Calculated properties

We ran r2SCAN+rVV10 on the band of the twist of SiH2 bonded to C and Ge (mixed with the rock of CH3 bonded to Si; one mode per cell) at the reacting site after the step SiH3CH3(g) → SiH2CH3* + H* (at two bonded surface atoms (bare Ge and bare Ge)) on otherwise H-terminated Si(110) (computational cell 1.3 nm² in area) (remark: the product may have lower forms) and found that its relative weight of the specified vibration in the band is 72 %.
When the recoil ejection of H from the surface of fluorinated monoclinic HfO2(001), with 7.6 bridging F per nm², then modified (added HF: 0.9 per nm²) (outward normal impulse on the hydrogen atom, bound to 1 surface oxygen atom and recessed 0.04 Å from the highest atom, 1.06 nm² simulation cell at 0 K) is calculated with r2SCAN molecular dynamics (remark: not checked against measurements; from the kinematics of one elastic head-on hit from behind, so not a sputtering threshold), the minimum incident He ion energy to reach the recoil threshold is 8.61 eV, the minimum incident Ne ion energy to reach the recoil threshold is 30.5 eV, the minimum incident Ar ion energy to reach the recoil threshold is 57.6 eV, the minimum incident Kr ion energy to reach the recoil threshold is 118 eV, the minimum incident Xe ion energy to reach the recoil threshold is 183 eV and the minimum incident electron energy to transfer the threshold recoil energy is 2.54 keV.
We ran optB88-vdW//rev-vdW-DF2 on the elementary step W(C₆H₆)* + O* -> W* + cyclo[CH(O)CHCHCHCHCH]* on the W(110) surface (remark: the same calculation in rev-vdW-DF2 missed its lab check; an adsorbate's ring lies on the surface, and has nearly left its metal; the barrier may be far too high, as the path may not begin at the reactant's lowest pose; only an estimate, as no saddle converged) and found that its E_act vs. separately adsorbed reactants is 2.39 eV.
When Fe_Ga-S_O in monoclinic Ga₂O₃ (charge +2, spin 5/2, on the O site with 3 Ga at a mean 1.91 Å and the Ga site with 6 O at a mean 2.00 Å, about C1 symmetry, nucleus: O with 3 Ga at 1.89 to 2.07 Å and 1 Fe at 2.10 Å, 2.1 Å from the atom with the most spin) is calculated with DD-PBE0 on HSE06 geometries, the ¹⁷O isotropic hyperfine coupling constant is -9.15 MHz, the uniaxial hyperfine constant b of the oxygen-17 nucleus (A∥ = a + 2b) is -2.29 MHz, the oxygen-17 quadrupole coupling constant (QCC) is -2.24 MHz and the spin-up minus spin-down electron count in the atom's Voronoi cell is 0.073 electrons.
We ran ωB97M-V//ωB97X-D3(BJ) on RhCl(PF₃) + SiHCl₃ → RhH(SiCl₃)Cl(PF₃) (gas phase, oxidative addition) (remark: this method missed its lab check on activation energies) and found that its H(TS) − H(separated reactants) at 298 K for triplet step 2 of 2 is 55.7 kJ mol⁻¹.
We ran ωB97M-V/SMD//B3LYP-D4 on the aqueous cleavage of the Si-O bond of SiF3-OAl(OH)3⁻ (a cluster model of a silicate of Al) by OH⁻ (3 further explicit waters, etchant at 1 mol/L, associative path) (remark: this method missed its lab check; continuum solvation is poor at so high a charge; the metal has fewer neighbors than in many solids, so may react far more easily than its film; the metal may hold too few waters; forms with a further bridge, which can be much lower, were left out) and found that its activation free energy at 25 °C (largest rise from the reactants or any earlier minimum) is 66.5 kJ mol⁻¹ and its log10 of the pseudo-first-order Eyring rate constant per bond in s⁻¹ at 25 °C and 1 mol/L etchant is 1.1.
We ran B2GP-PLYP-D3(BJ)//ωB97X-D3(BJ) on the gas-phase dissociation Co(CO)(NO)(NMe3) → Co(CO)(NMe3) + NO (remark: not checked against measurements; spin-contaminated; an electronic state is unsure) and found that its ΔE_diss(0 K) is 1.52 eV.
We ran PBEsol on rescaled r2SCAN geometries on Al₂Sc [Fd3̄m] and found that its bulk electronic density of states at EF is 0.627 states/(eV atom).
When a dangling bond on an As atom bonded to one Al, one Ga and one In, near the interface of Al₂O₃ with As-terminated In₀.₅Ga₀.₅As(001) (1.0 Å into the In0.5Ga0.5As from interface 2, the lower As-terminated (001) face of In0.5Ga0.5As against Al2O3, total charge 0, reaction: As• + H2S → As-SH + H) is calculated with HISS (remark: one path at one site in one model; the released atom ends up bonded, not free; an end point may not be fully relaxed; more than one step, with one saddle converged; the path dips below its start; HSE06 and r2SCAN have different tops; no saddle lies above both ends; not checked against measurements), the forward energy barrier is 0.00 eV.
When Bi diffusing by the vacancy mechanism in NbC [Fm3̄m] (substitutional on the Nb site, paired with V_Nb) is calculated with r2SCAN (remark: not checked against measurements; the host rearranges differently round the pair and the lone vacancy), the solute–vacancy binding enthalpy at 0 K (positive when the pair is bound) is 0.04 eV.
We ran r2SCAN ΔSCF on r2SCAN+rVV10 geometries on an N atom (bonded to 2 C and Hf; N-C 1.45 Å, N-Hf 2.01 Å; one of 2 alike) of intact adsorbed Hf(NEtMe)4 on amorphous InGaZnO4 with 6.9 OH per nm² (coverage 0.43 per nm²) (remark: not checked against measurements; one small patch, and a learned potential made the glass; the surface is metastable, as it has a lower form; at best metastable, as a reacted form is lower) and found that its N 1s binding energy shift vs. N bound to 2 C and Hf in gaseous TEMAH is -0.20 eV, its initial-state N 1s CLS (ref. N bound to 2 C and Hf in TEMAH gas) is 0.61 eV and its N 1s core-level shift (final-state part only) vs. N bonded to 2 C and Hf in gas-phase tetrakis(ethylmethylamino)hafnium is -0.81 eV.
We ran r2SCAN on H diffusion along the Σ13 (431)[-111] symmetric tilt grain boundary in bcc Mo (remark: this method missed its lab check) and found that its activation energy for diffusion along [1̄11] (including any defect formation energy) is 0.26 eV, its activation energy for diffusion along [25̄7] (including any defect formation energy) is 0.80 eV, its minimum activation energy over directions, referenced to bulk diffusion is 0.09 eV and its difference between grain-boundary and bulk activation energies plus segregation energy (lowest-barrier direction) is -0.69 eV.
We ran RPBE//rev-vdW-DF2 on SiH2I2 adsorbed on Si-terminated CoSi2(111) precovered with 3.6 CO per nm² (1.12 nm² cell) (remark: the same calculation in rev-vdW-DF2 missed its lab check on clean surfaces) and found that its E_ads (negative if bound) is 0.34 eV and its coverage-induced change in adsorption energy from the clean surface (positive if weaker) is 0.10 eV.
We ran PBEsol on r2SCAN geometries on Ru diffusing by the vacancy mechanism in Mo₃Al [Pm3̄n] (substitutional on the Mo site, paired with V_Mo) (remark: the same calculation in r2SCAN missed its lab check; an upper bound) and found that its activation energy of diffusion at a fixed vacancy concentration is 3.03 eV.
When a 6-layer stack of BN in Ab Bc Ab Ca Ab Bc stacking (stacking listed bottom to top, anions in uppercase) is calculated with r2SCAN+rVV10 (remark: not checked against measurements), the proportion of the conduction-band-edge state localised in layer 5 from the bottom is 12 % and the proportion of the conduction-band-edge state localised in layer 6 from the bottom is 8 %.
When an added Nb atom in TiB2 [P6/mmm] (having taken the site of one Ti, which it pushed off) is calculated with r2SCAN, the q_Bader(Nb) is 1.44 e, the Nb site moment, m(Nb) is 0 μB, the defect relaxation volume is 22.4 Å3, the shortest niobium-boron distance is 2.40 Å and the shortest niobium-titanium distance is 3.06 Å.
We ran PBE0-D3(BJ) on r2SCAN+rVV10 geometries on the reaction Si-H + HBr → Si-Br + H2 of one molecule with one Si-H bond in hydrogenated amorphous silicon carbide (SiC:H) with 42% H (modelled as Si40C44H60) (at one 1.48 Å bond picked as typical, with the attacked Si bonded to 1 H and 3 C, and the leaving H to 1 Si) (remark: not checked against measurements; the glass is a bond-switching model) and found that its energy of the unreacted molecule adjacent to the bond vs. the isolated molecule and guest-free glass is 0.38 eV.
When a Ga atom (bonded to 4 O; 3.72 Å from the defect) at an O vacancy holding one H (charge -1; as H on metal; the missing O was bonded to 1 In and 2 Ga; nearest metals In at 1.8 Å, Ga at 1.8 Å, Ga at 2.4 Å, Ga at 3.2 Å and Ga at 3.3 Å) in amorphous InGaZnO_x (In/Ga/Zn molar ratio 1/4/1) is calculated with HSE06 on r2SCAN geometries (remark: such values missed their lab check; a learned potential made the glass; metals trap two of the electrons, and in HSE06 such forms are almost never as stable as charge +1), the ⁷¹Ga quadrupolar coupling constant C_Q is 18.8 MHz.
When interstitial Ag in zinc-blende ZnS [F-43m] (in the lowest form on its migration path) is calculated with PBEsol (remark: a rival form or path lies close; not checked against measurements), the defect relaxation volume in charge state +1 at EF = E_VBM is 19.3 Å3 and the charge-state +1 relaxation volume, Fermi level pinned to the conduction band edge is 28.0 Å3.
We ran r2SCAN+rVV10//rev-vdW-DF2 on H₂ adsorbate on Rh(211) predosed with 2.2 hfac per square nanometre (1.78 nm² cell, hfac: hexafluoroacetylacetonate) (remark: the same calculation in rev-vdW-DF2 missed its lab check on clean surfaces; it may split as it lands; the search may have missed a lower arrangement of the layer; the slab's lower magnetic state isn't used; the clean surface's cell may differ in width) and found that its coverage-induced change in adsorption energy from the clean surface (positive if weaker) is 0.26 eV.
We ran r2SCAN+rVV10 on CF₂ on bare TiO₂ anatase (001) (associative (non-dissociative) adsorption at 0.78 nm⁻²) (remark: the real surface's reconstruction is left out; the surface is metastable, as it has a lower form; at best metastable, as a reacted form is lower in r2SCAN+rVV10; a bond of the surface opens) and found that its total Bader charge summed over the adsorbate atoms, net of nuclear charge is 0.11 e and its vacuum level shift upon adsorption is 0.62 eV.
We ran PBEsol on Re5 cluster on Ag(111) (most stable configuration found, no reaction with the surface) (remark: the same calculation in r2SCAN+rVV10 missed its lab check; rests on an intact structure that is metastable against reacting with the surface) and found that its cluster binding energy per atom vs. separated adatoms on the surface (positive = bound) is 3.33 eV, its energy cost of splitting off one atom as an isolated adatom is 4.38 eV, its E/atom above the bulk metal is 2.98 eV, its energy released per atom on forming the adsorbed cluster from free gas-phase atoms (positive if exothermic) is 5.80 eV and its splitting energy into 3-atom + 2-atom adsorbed clusters is 5.14 eV.
When a vanadium interstitial in Ta₅N₆ [P6₃/mcm] is calculated with PBEsol on r2SCAN geometries (remark: not checked against measurements), the dissolution energy of V, referenced to bulk V is 0.99 eV.
When Sb_Sn-Zn_Sn in rutile SnO₂ [P4₂/mnm] (charge-state-specific ground-state geometry) is calculated with HSE06 (remark: the supercell may bias an open shell's anisotropy; not checked against measurements), the biaxial strain coefficient of the formation energy ((001) plane, tensile strain positive) in charge state +1, Fermi energy at the valence-band maximum is 3 meV/%, the strain derivative of the defect formation energy for uniaxial stress along [100] (tensile strain positive), charge state +1, EF at the VBM, minimum over defect orientations is -4 meV/% and the maximum strain derivative of the defect formation energy over orientations, uniaxial tension along [100], charge state +1, Fermi level at the VBM is 5 meV/%.